Calculated properties

When Ca2SiS4 [P21] is calculated with HSE06 hybrid DFT, the computed E_gap is 3.95 eV.
We ran r2SCAN meta-GGA on CaLaSiPS6 [R3] and found that its ρ is 2.75 g/cm³ and its atomisation energy per atom is 4.53 eV per atom.
We ran HSE06 hybrid DFT on LuBiMg2O6 [P-1] and found that its computed direct gap E_g^dir is 3.28 eV.
When ZnAl2SiN4 [Pc] is calculated with HSE06 hybrid DFT, the computed direct gap E_g^dir is 5.07 eV.
When the (100) face of InPSe2S2 [C2] is calculated with HSE06, as a correction to r2SCAN+rVV10 (remark: about 0.4 eV more on a face of like energy), the HSE06 E_vac − E_VBM at the most stable surface is 6.67 eV and the EA (HSE06) is 3.98 eV.
When β-Sn is calculated with r2SCAN+rVV10, the incompressibility is 57 GPa. When it is measured, the bulk modulus is 58 GPa (polycrystal, 293 K).
When ZnFe7O12 [P-1] is calculated with r2SCAN+U, the mean atomic volume is 10.1 Å³ per atom.
When the (12-2) face of La4Ga2O9 [P21/c] is calculated with r2SCAN meta-GGA (remark: perhaps lowered by a distortion), the surface energy γ is 1.09 J m-2.
We ran NEVPT2 on Zn9Ge8Ta2O30 [R-3] and found that its E(³T_2) of Ni²⁺ is 0.79 eV, its position of the ³A_2(³F) → ³T_1(³F) band of Ni²⁺ is 1.36 eV and its Ni(II) ³T1(P) d–d band energy is 3.05 eV.
We ran r2SCAN meta-GGA on the (110) face of Pt3Ge [Imma] and found that its surface energy γ is 1.35 J m-2.
When ZrNbN2 [P4/nmm] is calculated with r2SCAN meta-GGA, the formation enthalpy is -1.52 eV per atom.
When the (11-24) face of PtTe [P63/mmc] is calculated with r2SCAN meta-GGA, the surface energy γ is 0.30 J m-2.
We ran r2SCAN meta-GGA on Li2Mg2Hf3B10 [P3m1] and found that its ρ is 6.25 g/cm³, its E_compound − E_competing phases is 25 meV per atom, its atomisation energy per atom is 5.79 eV per atom and its N(E_F) is 0.11 per eV per atom.
When the (001) surface of PbLaBi4OSe8 [Cm] is calculated with r2SCAN meta-GGA (remark: on the first side of (001), O next to La, H to La and O), the r2SCAN E_act for H2O_ads dissociation is 0.35 eV and the transition-state (TS) energy for H2O splitting at the r2SCAN level is -0.44 eV.
When RbAgRh2S4 [P-3m1] is calculated with HSE06 hybrid DFT, the computed E_gap is 2.01 eV.
When neutral V_{O} in Mn2Sc3AlO8 [P21/m] (O-rich) is calculated with r2SCAN+U, the defect formation enthalpy ΔH_f is 6.46 eV.